DFT results

We ran r2SCAN+rVV10 on a film of GeTe (111) (Fm3̄m) on SrV₂O₆ (100) (Pnma) and found that its ideal work of separation is 0.233 J m⁻², its minimum interfacial distance is 1.94 angstrom and its interfacial dipole energy is -1.58 eV.